Crystal  Symmetry  Functional  Result
Fe3CoRuAl5  Pm, #6  r²SCAN  maximum local magnetic moment 2.63 μB; magnetic polarization J 0.56 T; absolute DOS spin polarization at E_F 38 %; E(lowest non-FM order) − E(FM) 17.3 meV per magnetic atom
NaWSi2  P2_1/c, #14  r²SCAN  volume 18.2 Å^3/atom